Within r2SCAN+rVV10, an unsupported (-111) nanosheet comprising 6 cationic layers of m-HfO2 (P21/c) (adsorbate-free, 2 Sc substituted for Hf and 1 O removed per 44 Å² cell, Sc one cation layer below the outermost) (remark: this method missed its lab check; includes a move of the O vacancy to the surface) is found to have a Sc dopant segregation energy from the center of the film (negative favors segregation) of -0.387 eV per Sc.
Within PBEsol on r2SCAN+rVV10 geometries, an unsupported (-111) nanosheet comprising 6 cationic layers of m-ZrO2 (P21/c) (Sc-doped in the top cation layer, 2 Sc on Zr sites and 1 oxygen vacancy per 44 Å², unpassivated) (remark: the same calculation in r2SCAN+rVV10 missed its lab check) is found to have a Sc dopant segregation energy from the center of the film (negative favors segregation) of -0.571 eV per Sc.
Within one-shot HSE06 on r2SCAN+rVV10 orbitals and geometries, free-standing wz-GaN(10-10) (bulk space group P6_3mc, thickness of 6 cation layers) (p(2×1), clean surfaces, 1 Sc on Ga sites per 33 Å², dopants in the top cation layer) (remark: the same calculation in r2SCAN+rVV10 missed its lab check) is found to have a Sc dopant segregation energy from the center of the film (negative favors segregation) of -0.302 eV per Sc.
Within r2SCAN+rVV10, a freestanding 6-cation-layer (100) slab cleaved from bulk C2/m β-Ga2O3 (2×1 surface cell of 35 Å² with 1 Sc on Ga sites in the outermost cation layer, unterminated, Miller indices referred to a 12.2 × 3.0 × 5.8 Å cell) (remark: this method missed its lab check) is found to have a Sc dopant segregation energy from the center of the film (negative favors segregation) of -0.231 eV per Sc.
Within PBEsol on r2SCAN+rVV10 geometries, the 6-cation-layer rutile (P42/mnm) TiO2(110) slab in vacuum ((2×1) surface supercell, unpassivated, 2 Sc_Ti + 1 V_O per 38 Å², dopants in the top cation layer) (remark: the same calculation in r2SCAN+rVV10 missed its lab check) is found to have a Sc dopant segregation energy from the center of the film (negative favors segregation) of -0.301 eV per Sc.
a polar o-phase (Pca21) Hf0.5Zr0.5O2 (100) film with 6 layers of metal ions and vacuum on both sides (c-axis polar, Hf and Zr planes alternating, (1×2) cell, no adsorbates, 2 Sc substituted for Hf and 1 O vacancy in each 51 Å² cell, dopants in the cation layer just below the surface at the face of lower vacuum level before doping) was studied in r2SCAN+rVV10 (remark: this method missed its lab check; the doped film is only metastable; the doped film is only metastable with the dopants in the middle; includes a rearrangement of a face with the dopants in the middle), where its Sc dopant segregation energy from the center of the film (negative favors segregation) equals -0.100 eV per Sc.
a free-standing α-Al2O3(0001) slab (corundum, R-3c) with 7 cation layers (Sc-doped, 1 Sc for Al per 78 Å² cell, dopants in the second cation plane, bare, 2 × 2 lateral supercell, indexing cell 4.8 × 4.8 × 13.0 Å) was studied in r2SCAN on r2SCAN+rVV10 geometries (remark: the same calculation in r2SCAN+rVV10 missed its lab check), where its Sc dopant segregation energy from the center of the film (negative favors segregation) equals -0.126 eV per Sc.